Calculated properties

DD-r2SCANH run on trigonal LaAgCdSb₂ [P3m1] finished: theoretical band gap = 0.69 eV
DFT-HSE06 run on delafossite CuAlO₂ [R3̄m] finished: theoretical band gap = 3.49 eV
HSE06+D3(BJ) run on trigonal Hf₄ZrS₉Te [P3m1], +3% strain applied along the [112̄0] axis finished: theoretical band gap = 0.00 eV
DFT-PBEsol run on orthorhombic Mg₄Te₃Se [Amm2] finished: theoretical band gap = 1.86 eV
DFT-PBEsol run on cubic CoNi₇ [Fm3̄m] finished: theoretical band gap = 0.00 eV
Hartree-Fock run on triclinic Tl₂SiSe₃ [P1̄], -2.4% (001) biaxial strain finished: theoretical band gap = 7.27 eV; vs experiment: unstrained Tl2SiSe3 (phase not stated): band gap = 2.1 eV
DFT-HSE06 run on monoclinic Y₄Te₃S₄ [C2/m], +2.4% shear deformation between [100] and [010] finished: theoretical band gap = 2.16 eV
DFT-HSE06 run on monoclinic HfZr₂N [C2], uniaxial [100] strain of +1%, laterally clamped finished: theoretical band gap = 0.00 eV
HISS run on orthorhombic VNiIrPt [Pmmm] finished: theoretical band gap = 0.00 eV
DFT-HSE06 run on MgBeSe2 [Cm] finished: theoretical band gap = 3.75 eV
DFT-HSE06 run on Ga3BP4 [P-4m2], +2.25% biaxial strain in the (001) plane, other dimensions held finished: theoretical band gap = 1.43 eV
DD-PBE0 run on rhombohedral Ba₂LaTaO₆ [R3̄] finished: theoretical band gap = 5.72 eV
PBEsol+DMFT run on tetragonal La₂Ru₂GeSi [P4mm], external pressure of 4 GPa finished: theoretical band gap = 0.00 eV
optB86b-vdW run on In2AlP2Sb [Cm], on the lattice of In2AlP2As finished: theoretical band gap = 0.62 eV
AM05 run on rhombohedral Pt₆SnPb₅ [R32], -0.75% (0001) biaxial strain finished: theoretical band gap = 0.00 eV
DD-r2SCANH run on orthorhombic SbAsS₂F₂ [Pmn2₁] finished: theoretical band gap = 2.28 eV